{"compound": "Al4Sb3P", "space_group": "P-43m, cubic", "method": "PET-MAD-S 1.6+D3(BJ) (machine-learned potential)", "ΔH_mix relative to AlP (F-43m) and AlSb (F-43m) [meV per atom]": 52.90}
{"compound": "Al4SbP3", "space_group": "P-43m, cubic", "method": "PBE+D3(BJ)", "ΔH_mix relative to AlP (F-43m) and AlSb (F-43m) [meV per atom]": 63.03}